Calculated properties

According to DFT-PBE, GaAl$_2$PAs$_2$ in P3m1, No. 156 (+1.5% biaxial strain in the (0001) plane) has an average volume per atom of 23.2 Å³/atom.
According to DFT-PBE, RbLiTa$_2$O$_6$ in Amm2, No. 38 (-1% biaxial strain in the (001) plane) has an electron effective mass m* of 0.51 m_0.
At the rev-vdW-DF2 level, FeCo$_3$ in Pmm2, No. 25 shows a net spin moment of 1.75 Bohr magnetons per atom.
According to DFT-PBEsol, Si4Ge3C in P-43m (-1.5% uniaxial strain along [111]) (remark: doubtful: it includes the strain energy of another functional's geometry) has an energy relative to the unstrained structure of 0.842 meV per atom.
According to revPBE, covellite CuS in P63/mmc (+3.6% uniaxial strain along [0001], other dimensions held) has an electronic density of states near the Fermi level (within about 0.4 eV) of 0.350 states/eV per atom, an energy relative to the unstrained structure of 9.587 meV per atom and an axial stress under uniaxial loading (tensile positive) of 4.430 GPa.
At the DFT-r2SCAN level, Ti$_6$InAlC$_2$ in P4/mmm, No. 123 shows a heat of formation of -0.69 eV/atom.
At the PET-OMat-S (machine-learned potential) level, PdCoNi$_2$ in F$\bar{4}$3m, No. 216 shows an average volume per atom of 12.2 Å³/atom.
At the DFT-PBEsol level, PdNi$_5$ in R32, No. 155 (spins ferromagnetic) shows a spin polarization P close to the Fermi level of -74.05 % and a maximum spin magnetic moment on a single atom of 0.760 μB.
According to DFT-PBE, Bi-IV has an electronic density of states near the Fermi level (within about 0.2 eV) of 0.557 states/eV per atom.
At the DFT-PBE level, ZrTiN$_2$ in P4/mmm, No. 123 (at 3 GPa) shows an electronic density of states near the Fermi level (within about 0.2 eV) of 0.425 states/eV per atom and a mean carrier speed at the Fermi energy of 7.130 10⁵ m/s.
According to BLYP, Ru2Ge in P63/mmc (at 4.5 GPa) has a net spin moment of 0.23 Bohr magnetons per atom.
At the DFT-PBEsol level, Ni3AgAl4 in Cmmm (+0.75% biaxial strain in the (001) plane) shows a distance from Ni to its farthest first-shell neighbor of 3.153 angstrom and an ε$_⊥$ (normal to the (001) plane) of -0.734 %.
According to DFT-PBE, Na$_2$AgInP$_2$ in P$\bar{4}$m2, No. 115 has a heat of formation of -0.25 eV/atom.
At the DFT-PBE level, GeSe$_2$ in I$\bar{4}$2d, No. 122 (+3% uniaxial strain along [001]) shows an average transverse strain of -1.635 %.
According to DFT-PBEsol, rock-salt ZrN (+3% biaxial strain in the (001) plane, other dimensions held) has a frequency of the lowest Γ-point optical mode (negative values denote imaginary frequencies) of 419.1 1/cm.
According to DFT-HSE06, SnSiC2 in P3m1 (P3m1 order with 12% unlike pairs) (remark: doubtful: it includes the strain energy of another functional's geometry) has an energy relative to the P3m1 ordering with 25% unlike pairs of 6.504 meV per atom.
According to DFT-r2SCAN, shandite-type Ni3Pb2Se2 in R-3m (+1.5% biaxial strain in the (10-10) plane) has an electronic density of states near the Fermi level (within about 0.2 eV) of 0.493 states/eV per atom, an energy relative to the unstrained structure of 2.100 meV per atom and an average of the two in-plane principal stresses (tension taken as positive) of 1.206 GPa.
At the DFT-PBE level, HfTiO$_4$ in Pc, No. 7 (+0.5% uniaxial strain along [100]) shows a distance from O to its farthest first-shell neighbor of 2.182 angstrom and an average transverse strain of -0.150 %.
According to PBE+D3(BJ), ReVS3Se in P3m1 has a heat of formation of -0.67 eV/atom.
According to WC, InGaTe2 in P4/mmm has an electronic density of states near the Fermi level (within about 0.2 eV) of 0.460 states/eV per atom and a mean carrier speed at the Fermi energy of 7.669 10⁵ m/s.
At the DFT-PBE level, SnSi$_4$C$_5$ in R3m, No. 160 (+3% biaxial strain in the (0001) plane) shows a lattice constant a of 3.290 angstrom, a cell parameter along the c axis of 39.15 angstrom, a crystal density of 3.952 g/cm³, a ⟨d$_{NN}$⟩ of 1.920 angstrom, a minimum first-shell coordination distance d$_{min}$ of C of 1.858 angstrom and a distance from C to its farthest first-shell neighbor of 2.093 angstrom.
At the GFN1-xTB (tight binding) level, SiGe$_7$ in P$\bar{4}$3m, No. 215 (+2% biaxial strain in the (110) plane) (remark: without LO-TO splitting) shows a highest optical phonon frequency at Γ of 295 1/cm.
At the BLYP level, CoCu3 in Cmmm shows a calculated bandgap energy of 0.00 eV.
According to DFT-PBE, HfV$_3$Si$_4$ in Pmm2, No. 25 (+1% biaxial strain in the (100) plane) has an average volume per atom of 14.5 Å³/atom.